Simulation summary

clean Ir(111), ordered monolayer of the thiol C11H25NS (R-SH → RS* + ½ H2, R = 11-aminoundecyl) by BEEF-vdW on rev-vdW-DF2 geometries (remark: not checked against measurements; a thicker slab probably binds a little more strongly; a small difference, which magnifies errors) => ΔE<sub>rxn</sub> per additional molecule for a coverage change from 3.93 to 4.49 nm⁻² (exothermic if negative) -2.0 eV, ΔE<sub>rxn</sub> per additional molecule for a coverage change from 4.49 to 5.24 nm⁻² (exothermic if negative) -2.3 eV
bare MgO(100), ordered monolayer of the carboxylic acid C11H5F17O2 (R-COOH → RCOO* + H*, R = 1H,1H,2H,2H-perfluorodecyl, H* on a surface anion) by optB88-vdW on rev-vdW-DF2 geometries (remark: not checked against measurements; a small difference, which magnifies errors) => ΔE<sub>rxn</sub> per additional molecule for a coverage change from 2.84 to 3.25 nm⁻² (exothermic if negative) -2.8 eV, ΔE<sub>rxn</sub> per additional molecule for a coverage change from 3.25 to 3.79 nm⁻² (exothermic if negative) -2.8 eV
clean rutile SnO<sub>2</sub> (110) surface, ordered monolayer of the carboxylic acid C7HF5O2 (R-COOH → RCOO* + H*, R = pentafluorophenyl, H* on a surface anion) by BEEF-vdW on rev-vdW-DF2 geometries (remark: not checked against measurements; sensitive to the slab's thickness; a small difference, which magnifies errors) => ΔE<sub>rxn</sub> per additional molecule for a coverage change from 1.86 to 2.33 nm⁻² (exothermic if negative) -2.4 eV, ΔE<sub>rxn</sub> per additional molecule for a coverage change from 2.33 to 3.11 nm⁻² (exothermic if negative) -2.1 eV